compound & system & functional & remark & result \\
\hline
an O vacancy near the interface of amorphous Al2O3 on monolayer MoS2 & 2.1 Å into the amorphous Al2O3 from interface 1, at a site bonded to 3 Al & HSE06+D3(BJ) & one site in one model; a metastable level; not converged with the cell's size; this method missed its lab check & trap energy above the valence band of 1L MoS₂, +1/0 transition 1.66 eV; thermodynamic (+1/0) charge-state transition level below the CB minimum of single-layer MoS₂ 0.46 eV; Fermi level above the amorphous Al₂O₃ VBM at which charge states +1 and 0 have equal formation energy 2.29 eV; thermodynamic transition level (+1/0), energy below the conduction band minimum of amorphous Al₂O₃ 3.14 eV \\
near-interface V_O, amorphous HfO₂ on 1L MoS₂ & site in the amorphous HfO₂ film, 4.3 Å off interface 2, CN = 4 (Hf) & TASK & one site in one model; one charge is only metastable; includes a wider rearrangement of the stack; not converged with the cell's size; a lower structure may be missing; the same calculation in HSE06 missed its lab check & trap energy above the valence band of 1L MoS₂, +2/+1 transition 3.81 eV \\